First-principles data

Calculations on RbPbCl3 in I4/mcm, tetragonal with WC yield an energy relative to the R-3c phase of -0.96 meV per atom.